GaAs, oxygen-boron pair (O_As–B_Ga), charge 0, spin 1/2, about C3v symmetry, nucleus: Ga with 4 As at 2.44 to 2.49 Å, 3.9 Å from the atom with the most spin, mean of 6 alike / PBEsol on HSE06 geometries (remark: this charge is never the stable one) / Voronoi atomic spin population ρ: 0.006 electrons
bixbyite In2O3, tin-nitrogen pair (Sn_In–N_O), charge +1, spin 1/2, on the In site with 6 O at a mean 2.18 Å, about C1 symmetry, nucleus: Sn with 5 O at 2.07 to 2.11 Å and 1 N at 2.12 Å, part of the defect, 2.12 Å from the atom with the most spin / HSE06 (remark: the isotropic part lacks core polarization) / isotropic ¹¹⁹Sn hyperfine coupling constant A_iso: 348 MHz / anisotropic part (A∥ − a)/2 of the ¹¹⁹Sn hyperfine interaction: 8.15 MHz
restructured pre-fluorinated rutile TiO2(110) carrying terminal and bridge-bonded F, following adsorption of 5.2 HF molecules per nm², removal of one surface atom as TiF4(g), lateral cell area of 1.15 nm² / HSE06//r²SCAN+rVV10 (remark: not checked against measurements; a rebuilt layer, which a real surface needn't reach; an upper bound; sensitive to the slab's thickness) / minimum removal energy over the sites sampled, any ligands coming from the surface: 0.79 eV
Si dangling bond (backed by two C and one N) with an added O near the nitrided SiO2/4H-SiC(11-20) interface, 0.7 Å into the 4H-SiC from interface 2 / HSE06 (remark: one site in one model; the site was built around H, so may be tight; a lower structure may be missing; the passivant also bonds to other atoms; not checked against measurements) / detachment energy of oxygen as a free atom, with the charge state staying at +1: 2.63 eV
alpha-MoO3, tungsten interstitial, chemical potentials referenced to the elemental phases / rev-vdW-DF2 with HSE06 band edges (remark: a lower state may be missing; not checked against measurements) / formation energy for EF in the middle of the band gap: -3.97 eV / energetically most favorable charge state, Fermi level halfway between VBM and CBM: 4 e
tetragonal (P42/nmc) Hf0.5Zr0.5O2 with Tb on 12.5% of the cation sites and compensating vacancies on 3.12% of the O sites, stress-free, one quasi-random Hf14Zr14Tb4O62 cell / r2SCAN (remark: the same calculation in r2SCAN+rVV10 missed its lab check; the tetragonal cell is distorted, and is tetragonal only on average; nearer to cubic than to tetragonal) / energy difference from the polar Pca2_1 phase, E − E(Pca2_1): -17.8 meV per formula unit
pristine C54 TiSi2(001), Si atom (bonded to O and 3 C) of intact adsorbed SiMe3(OMe), θ = 0.64 nm⁻² / r²SCAN ΔSCF on r²SCAN+rVV10 geometries (remark: not checked against measurements; the thin slab distorts; the surface is metastable, as it has a lower form; at best metastable, as a reacted form is lower; a bond of the surface opens) / initial-state part of the Si 2p3/2 shift (relative to Si bonded to O and 3 C in gaseous SiMe3(OMe), after adding the adsorbate-free surface's work function): 1.36 eV
α-quartz SiO2 (P3221), iridium substituting for silicon, charge -2, spin 1/2, about C1 symmetry, nucleus: O with 1 Si at 1.58 Å and 1 Ir at 1.99 Å, 1.99 Å from the atom with the most spin / PBEsol on HSE06 geometries / ¹⁷O Fermi contact term: 3.56 MHz / anisotropic ¹⁷O hyperfine coupling constant b (A∥ = a + 2b): -14.5 MHz / oxygen-17 quadrupole coupling constant (QCC): 4.92 MHz / Voronoi atomic spin population ρ: 0.092 electrons
Pt (Fm-3m), As_Pt at the ISF on the (111) plane / r2SCAN (remark: not checked against measurements; a lower structure may be missing) / E_seg at the site nearest the fault plane, negative for binding: -0.177 eV
Ta5N6 (P63/mcm), C_i diffusion, C on the N site with that atom kicked out in the ground state, along the fastest diffusion direction, in the (001) plane / PBEsol + harmonic transition-state theory on rescaled r²SCAN geometries and vibrations (remark: not checked against measurements; the real crystal is probably full of vacancies, unlike this ideal one; most of the impurity would be trapped at vacancies, so a measured diffusivity would be lower) / log₁₀ D (D in m²/s) at 100 °C: -50.1 / log₁₀ D (D in m²/s) at 400 °C: -30.1 / log₁₀ D (D in m²/s) at 800 °C: -20.8 / diffusion Ea (local Arrhenius slope, 400 °C): 3.32 eV / log10 of the diffusion pre-exponential factor D0 (m²/s) at 400 °C: -5.2
SiH3N(CH3)2* dissociating into SiH2N(CH3)2* and H* on Ru/Si-terminated RuSi (CsCl type) (110) precovered with 2.1 trimethylenemethane per square nanometre, 0.97 nm² cell, tmm: trimethylenemethane / harmonic transition-state theory on r²SCAN+rVV10//rev-vdW-DF2 (remark: the same calculation in rev-vdW-DF2 missed its lab check on clean surfaces' barriers; may be too fast, as any rise to the separated fragments isn't counted) / log10(reaction probability per collision from the gas) at 300 °C, site blocking by the layer ignored: 0.0
bare Ni(111) substrate, ordered monolayer of the carboxylic acid C12H24O2 (R-COOH → RCOO* + ½ H2, R = undecyl) / rev-vdW-DF2 (remark: this kind of calculation missed its lab check) / grafting density giving the lowest per-molecule energy (of 3.85, 4.81 and 5.5): 4.81 molecules/nm²